Computed values

At the HSE level, an O vacancy with added F near the interface of SiO2 on the polar faces of 4H-SiC (a-SiO2, 2.6 Å from interface 1 with the Si-terminated (0001) face of 4H-SiC) (remark: one site in one model; the passivant doesn't stay bonded at the defect; not checked against measurements) shows an energy released on binding a free F atom with the Fermi level at the bottom of the 4H-SiC conduction band of 5.39 eV.

According to DD-PBE0 on HSE06 geometries, the strontium–silicon complex (Sr_La–Si_La) in A-type lanthana (charge state +1, total spin 1/2, approximate point group C1) (remark: a lower, rearranged state exists) has a summed spin population Σρ(La) of 0.00 electrons, a summed spin population Σρ(O) of 1.00 electrons, a summed spin population Σρ(Si) of 0.00 electrons and a summed spin population Σρ(Sr) of 0.00 electrons.

At the HSE06 on r²SCAN geometries level, an In atom (bonded to 5 O; 2.75 Å from the defect) at interstitial H (charge +1; as a hydroxyl; nearest metals In at 2.6 Å, In at 2.8 Å, In at 2.9 Å, In at 2.9 Å and In at 3.1 Å) in amorphous In-Zn-O with In:Zn = 5:1 (remark: such values missed their lab check, which had only other elements; a learned potential made the glass) shows an indium-115 quadrupolar coupling C_Q of 303 MHz.

According to ωB97M-V/SMD//B3LYP-D4, the aqueous reaction Si(OH)F2-OH + H2PO4⁻ (Si–O bond scission) (associative pathway, 3 additional explicit waters, etchant concentration 1 mol/L) (remark: this method missed its lab check; the change with temperature is unreliable) has a Gibbs free energy barrier at 80 °C (largest rise from the reactants or any preceding minimum) of 38.5 kJ/mol, a base-10 logarithm of the per-bond Eyring rate in s⁻¹ at 80 °C and an etchant concentration of 1 mol L⁻¹ of 7.2, a Gibbs free energy barrier at 160 °C (largest rise from the reactants or any preceding minimum) of 53.2 kJ/mol and a base-10 logarithm of the per-bond Eyring rate in s⁻¹ at 160 °C and an etchant concentration of 1 mol L⁻¹ of 6.5.

According to HSE, V_O near the interfaces of a ZrO2/SiO2 bilayer on Si(001) (2.7 Å inside a-SiO2, from interface 3, the second interface of SiO2 with ZrO2, site with 1 Si + 1 Zr neighbours) (remark: one site in one model) has a net spin magnetic moment in charge state 0 of 0.00 Bohr magnetons and a min. Si-Zr distance across vacancy (charge state 0) of 3.12 Å.

At the r²SCAN with a full core hole level, an O atom (neighbours Ga at 1.82 Å (which has 4 O), Ga at 1.85 Å (4 O), Ga at 1.91 Å (4 O); 2.44 Å from the defect) at an O vacancy (charge +2; the missing O was bonded to 3 Ga; nearest metals Ga at 2.1 Å, Ga at 2.4 Å, Ga at 3.0 Å, Ga at 3.1 Å and Ga at 3.6 Å) in amorphous In-Ga oxide (In:Ga = 1:5) (1 eV broadening, energy scale calibrated to ZnO's measured peak) (remark: such values missed their lab check; a learned potential made the glass; includes a lasting rearrangement of the glass) shows an oxygen K-edge XAS onset (0.25 Mb cross-section threshold) of 533.04 eV, a center of mass of the O K-edge XAS spectrum between 528 and 548 eV of 538.84 eV, an O K-edge XANES peak energy (peak 1 of 2) of 535.4 eV and an O K-edge NEXAFS peak energy (2nd peak out of 2) of 538.0 eV.

According to PBEsol on HSE06 geometries, the nitrogen–aluminum complex (N_O–Al_Zr) in m-zirconium dioxide (charge +1, spin 1/2, on the O site with 3 Zr at a mean 2.09 Å, about C1 symmetry, nucleus: Al with 4 O at 1.79 to 2.08 Å and 1 N at 1.93 Å, part of the defect, 1.93 Å from the atom with the most spin) (remark: this charge is never the stable one) has a ²⁷Al CQ of -6.96 MHz and a spin density integrated over the atom's Voronoi cell of -0.001 electrons.

According to r²SCAN+rVV10, a surface Ge atom (bonded to Cl, Si and Ge, and to C of the adsorbate; 2.0 Å below the adsorbate-free surface's top heavy atom) beside reacted C2H4 (inserted into a surface Ge-Si bond) on chlorine-passivated Si0.5Ge0.5(100)-2×1 surface (one Cl on each dimer atom) (surface coverage 0.82 nm⁻²) (remark: one random arrangement of the alloy; other products may be lower) has a r(Ge-Cl) of 2.17 Å, a r(Ge-Si) of 2.40 Å, a germanium–germanium bond length of 2.41 Å and a surface–adsorbate Ge–C bond length of 1.96 Å.

According to ωB97X-D3(BJ), the gas-phase ligand exchange Ni(Me-amd)2 + SiH2Cl2 → Ni(Me-amd)Cl + SiH2ClN(C(CH3)(NCH3))(CH3) (Me-amd: N,N'-dimethylacetamidinate) has a bond length r(Ni–N) (reactant 1, reacting bond) of 1.92 Å, a Ni–N Mayer bond order in the first reactant (reacting bond) of 1.21, a Hirshfeld charge of Ni in the first reactant of 0.18 e, a d(Si–Cl) of the reacting bond in the second reactant of 2.04 Å, a Mayer bond order of the second reactant's reacting silicon–chlorine bond of 1.18 and a q(Si) (Hirshfeld, second reactant) of 0.35 e.

According to r²SCAN+rVV10, the etch step CH3F(g) → CH3 (on 1 Sb) + F (on 1 Ga) (CH3F breaking its C-F bond) on clean GaSb(110) surface (in-plane cell area of 1.58 nm²) (remark: its k-points omit Γ, so the gap may be too wide) has a highest occupied level of the slab relative to the vacuum level before reaction of -5.12 eV and a lowest unoccupied level of the slab relative to the vacuum level before reaction of -3.79 eV.

At the LDA on r²SCAN+rVV10 geometries level, a ferroelectric Pca2_1 Hf0.5Zr0.5O2(001) film sandwiched between Mo(110) electrodes under short-circuit conditions (8 cation planes thick, ordered alloy, bcc Mo strained to fit the film, abrupt single-domain model, polarization counted from cubic fluorite, with Mg in place of all the outermost cations and 1 O removed for each outermost cation at its top interface, polarized toward the top interface) (remark: not checked against measurements; the film became distorted at an interface) shows a Φn(top interface) − Φn(stoichiometric top interface) of 0.77 eV.

According to harmonic transition-state theory on RPBE//rev-vdW-DF2, Ti(CH3)Cl3* → TiCl3* + CH3* on Al-terminated Al3Ti(110) with 5.7 C2H5 nm⁻² preadsorbed (A = 1.4 nm²) (remark: an adsorbed state may be short-lived; the program warned about an electronic state; the layer rearranges into a higher form than its reference, and a lower one may exist; a lower path may have been missed; only an estimate, as no saddle converged; may be too fast, as any rise to the separated fragments isn't counted; the reactant is unbound in this method, so this means little) has a log10 of the forward rate coefficient in s⁻¹ at 200 °C of -19.2, a log10 of the forward rate coefficient in s⁻¹ at 300 °C of -13.7 and a log10 of the forward rate coefficient in s⁻¹ at 400 °C of -9.8.

At the r²SCAN on HSE06 geometries level, the germanium–beryllium complex (Ge_Ga–Be_Ga) in beta-gallium(III) oxide in No. 12 (charge +1, spin 1/2, on the Ga site with 4 O at a mean 1.84 Å and the Ga site with 4 O at a mean 1.84 Å, about C1 symmetry, nucleus: Ga with 6 O at 1.94 to 2.09 Å, 4.17 Å from the atom with the most spin) (remark: the isotropic part lacks core polarization; in a test radical the isotropic part was over 25% off the all-electron value) shows an A_iso(⁶⁹Ga) of -7.73 MHz and a b(⁶⁹Ga) (axial hf term, A∥ = a + 2b) of 0.19 MHz.

According to ωB97M-V/SMD//B3LYP-D4, the fourth intermediate in the aqueous cleavage of the Si-O bond of Si(OSiH3)F2-OSiH3 (a cluster model of SiO2) by acid hydrolysis with H3O⁺ (1 further explicit water, etchant at 1 mol/L, associative path; at this point: adduct) has a Si–O(leaving group) Wiberg bond index of 0.70, an IAO charge on the central Si atom of 2.01 e and an IAO partial charge of the leaving oxygen atom of -1.01 e.

At the binary-encounter-Bethe (BEB) theory on G0W0 levels//ωB97X-D3(BJ) level, gaseous Rh(C5Me5)(CO) (name: carbonyl(pentamethylcyclopentadienyl)rhodium) (remark: not checked against measurements; a ground state's spin is unsure) shows a total EI cross section (8 eV) of 0.653 Å², a total EI cross section (10 eV) of 2.15 Å², a total EI cross section (12 eV) of 3.93 Å², a total EI cross section (15 eV) of 7.58 Å², a total EI cross section (20 eV) of 15.6 Å² and a total EI cross section (30 eV) of 27.0 Å².

According to HSE, C on O's site with added H near the interface of amorphous Al2O3 on amorphous InGaZn4O7 (0.3 Å into the amorphous Al2O3 from interface 1) (remark: one site in one model; the passivant doesn't stay bonded at the defect) has a net spin magnetic moment in charge state +5 of 0.00 Bohr magnetons.

At the DD-r²SCAN level, a gold-on-titanium substitution (Au_Ti) in rutile (titanium dioxide) (total magnetic moment 0 μB for q = +1 and 1 μB for q = 0) (remark: one charge is never the lowest (negative U); depends on the cell's size; a lower state was found; such values missed their lab check) shows a Franck–Condon relaxation energy in charge state +1 after a vertical transition from charge state 0 of 1.02 eV, a Huang–Rhys factor S for relaxation in charge state +1 from the geometry of charge state 0 of 22, an effective mode energy in charge state +1, one-dimensional +1/0 configuration coordinate of 41 meV, a Franck–Condon relaxation energy in charge state 0 after a vertical transition from charge state +1 of 1.02 eV, a Huang–Rhys factor S for relaxation in charge state 0 from the geometry of charge state +1 of 22 and an effective mode energy in charge state 0, one-dimensional +1/0 configuration coordinate of 40 meV.

According to r²SCAN molecular dynamics, one impact of a neutral 50 eV Ar atom on hydroxylated monoclinic HfO2(001), with 7.6 bridging OH per nm², after adding 7.6 HF per nm² (incident along the normal, aimed at a point 0.1 Å from the highest Hf atom, on a line that passes 0.70 Å from F at the top and 1.99 Å from H at the top, slab at 0 K, depths below the host's highest atom, negative above it) (remark: the total energy wasn't well conserved; one trajectory, not a mean) has a slab KE at t = 0.8 fs of 0.00 eV, a slab KE at t = 5 fs of 0.00 eV, a slab KE at t = 9.2 fs of 0.04 eV, a slab KE at t = 13.4 fs of 1.64 eV, a slab KE at t = 16.1 fs of 7.07 eV and a slab KE at t = 19.1 fs of 16.51 eV.

According to RPBE//rev-vdW-DF2, the reaction HfCl4(g) + 5/2 Si2Cl6(g) + 3/2 H2(g) → HfSi(s) + 4 SiCl4(g) + 3 HCl(g) (remark: this method missed its lab check, putting depositions too far uphill) has a ΔEel for the reaction of 3.01 eV, a reaction free energy at 200 °C with each gas at 1 bar of 1.91 eV, a reaction free energy at 300 °C with each gas at 1 bar of 1.69 eV and a reaction free energy at 400 °C with each gas at 1 bar of 1.48 eV.

According to r²SCAN+rVV10//rev-vdW-DF2, the reaction Rh(acac)(CO)2* → Rh(CO)2* + acac* on Rh(211) precovered with 7.9 NH per nm² (1.78 nm² cell, acac: acetylacetonate) (remark: the same calculation in rev-vdW-DF2 missed its lab check on clean surfaces' barriers; DFT didn't follow the whole path; the slab's lower magnetic state isn't used) has an Ea from the adsorbed reactant of 1.30 eV and a saddle-point energy with respect to the gaseous reactant of -0.95 eV.

According to r²SCAN+rVV10, the band of the O-H stretch of OH bonded to Hf and Si (one mode per cell) at the reacting site before the step O-H* + O-HfCl3* → (O)2HfCl2* + HCl (earlier: HfCl4 binds at O-H and loses Cl as HCl) on (OH + H)/Si(100)-(2×1) with one pair on every dimer and all pairs oriented alike along the row (simulation cell of 1.2 nm²) has a harmonic vibrational frequency of 3706 1/cm, an anharmonicity-corrected wavenumber (Morse model) of 3512 1/cm and a vibrational wavenumber in the harmonic approximation with hydrogen exchanged for deuterium of 2697 1/cm.

According to HSE06 on r²SCAN geometries, a Ga atom (neighbours O at 1.82, 1.82, 1.86 and 1.91 Å; nearest metal Zn at 3.08 Å; 4.43 Å from the defect) at an O vacancy (charge +1; the missing O was bonded to 2 Ga and 1 Zn; nearest metals Ga at 1.6 Å, Ga at 2.0 Å, Zn at 2.4 Å, Zn at 3.1 Å and Zn at 3.2 Å) in amorphous Ga-Zn oxide (Ga:Zn = 1:1) (remark: a learned potential made the glass; this form is never the stable one in HSE06) has a s-channel spin population in the atom's projector augmented-wave sphere of 0.002 electrons, a p-orbital spin population in the atom's PAW sphere of 0.003 electrons and an atomic d spin population ρd within the PAW radius of 0.001 electrons.

At the TASK on r²SCAN geometries level, Be-doped InSb (F-43m, 9.0×10²⁰ cm⁻³, 6.25% of In sites substituted) (periodic dopant array, charge state q = 0, cell fixed to the undoped r2SCAN+rVV10 lattice, no SOC) (remark: the same calculation in HSE06 missed its lab check) shows a calculated change in Eg on adding as many holes to the undoped host in jellium of 0.007 eV, an absorption-edge blueshift for the pristine host with as many holes and a uniform compensating background of 0.629 eV, an optical mass m_opt with the acceptors replaced by host atoms and jellium at the same hole count of 0.390 m₀ and a bare plasma energy of the undoped host with the same number of holes in jellium of 1.79 eV.

At the ωB97M-V//r²SCAN+rVV10 level, the reaction Zn* + 2 Cl* + SMe2(g) → Zn vacancy + ZnCl2(SMe2)(g) at a top Zn atom (originally bonded to 4 Cl) on δ-ZnCl2(100) (1.82 nm² cell) (remark: not checked against measurements) shows a total reaction energy per atom removed of 1.74 eV.

According to r²SCAN+rVV10, a single adatom of W on Al(111) with one quarter of its top-layer sites taken by Ag (remark: a lower site may have been missed; the adatom is metastable, as it's lower once it enters or rearranges the surface; functionals disagree on its spin; the added element's arrangement is assumed) has a nearest-neighbor Al distance at the lowest-energy site of 2.52 Å, an elevation above the unadsorbed surface's outermost atom at the energetically lowest site of 1.81 Å and a Hirshfeld spin moment (absolute value) of the adsorbed atom at its global-minimum adsorption site of 2.87 Bohr magnetons.

According to r²SCAN, the magnesium–iron complex (Mg_Ga–Fe_Ga) in gallium nitride (charge 0, Cs symmetry, local vibrational mode: the 2nd highest of 3, in a phonon gap) (remark: its lab check passed, but had no case like this) has a harmonic wavenumber shift Δν̃ of the ²⁶Mg-labelled defect relative to the ²⁴Mg defect of -6.0 1/cm.

At the r²SCAN+rVV10 level, F adsorbed on clean Ir(100), coverage 3.4 nm⁻² (cell area 1.18 nm²) shows a mean net atomic charge (Bader) before modification, surface Ir that gains 1 added F neighbors of -0.06 e, a mean net atomic charge (Bader) after modification, surface Ir with 1 added F neighbors of 0.22 e, a mean Ir–Ir back-bond length before modification, for back bonds that stay intact, surface Ir bonded to 1 of the added F of 2.673 Å and a dbb(Ir–Ir), mean over intact back bonds, after modification, surface Ir bonded to 1 added F of 2.703 Å.

According to PBEsol on HSE06 geometries, a gold-on-hafnium substitution (Au_Hf) in HZO in No. 7 (polar orthorhombic phase, Hf and Zr in alternate (001) planes, charge 0, spin 1/2, about C1 symmetry, nucleus: O with 1 Au at 2.05 Å, 1 Hf at 2.19 Å and 2 Zr at 2.20 to 2.32 Å, 2.56 Å from the atom with the most spin) has a ¹⁷O Fermi contact term of -10.8 MHz, an anisotropic ¹⁷O hyperfine coupling constant b (A∥ = a + 2b) of -5.39 MHz, an eQV_zz/h at the ¹⁷O nucleus of -6.00 MHz and a spin density integrated over the atom's Voronoi cell of 0.030 electrons.

According to r²SCAN, interstitial H (charge +1) in amorphous InGaZnO4 with a low mass density of 4.75 g cm⁻³ (remark: not checked against measurements; a learned potential made the glass; with the core hole its sign may differ; some sites aren't minima in HSE06; some sites include a lasting rearrangement of the glass) has a 1σ scatter of initial-state O 1s core-level binding-energy shifts over 33 sites, each averaged over the O (excluding hydroxyl O) within 4 Å of the defect, with respect to the same atoms in the defect-free structure of 0.12 eV.

According to PBEsol on r²SCAN geometries, vanadium diffusing by the vacancy mechanism in cubic trinickel silicide in No. 221 (substitutional on the Ni site, paired with a Ni vacancy, chemical potentials limited by the elemental phases or spontaneous vacancy formation, competing compounds neglected) (remark: the same calculation in r2SCAN missed its lab check; an upper bound; diffusion in real samples may be far faster) has an activation energy of diffusion with equilibrium vacancies, Ni-rich of 2.66 eV and an activation energy of diffusion with equilibrium vacancies, Si-rich of 1.96 eV.

At the r²SCAN level, an O atom (of a hydroxyl; neighbours Ga at 1.87 Å (which has 4 O), Ga at 1.94 Å (5 O); H at 0.997 Å; 1.0 Å from the defect) at an O vacancy holding two H (charge +2; as one H on metal and a hydroxyl; the missing O was bonded to 3 Ga; nearest metals Ga at 1.9 Å, Ga at 2.0 Å, Ga at 2.4 Å, In at 3.3 Å and Ga at 3.3 Å) in amorphous In-Ga-O with In:Ga = 1:1 (remark: such values missed their lab check; a learned potential made the glass; the sign means little, as η is near 1) shows a ¹⁷O quadrupole coupling constant (C_Q) of 6.38 MHz and a η (EFG) of 0.89.

At the r²SCAN on HSE06 geometries level, the hydrogen–vacancy complex (H_i–V_Al) in theta-aluminum oxide (charge +1, spin 3/2, on the Al site with 4 O at a mean 1.77 Å, about Cs symmetry, nucleus: H with 1 O at 0.96 Å, part of the defect, 6.31 Å from the atom with the most spin) shows an A_iso(¹H) of -0.09 MHz, an electron–nuclear dipolar coupling A_dip of ¹H (A∥ = A_iso + 2A_dip) of 0.77 MHz and a spin density integrated over the atom's Voronoi cell of 0.000 electrons.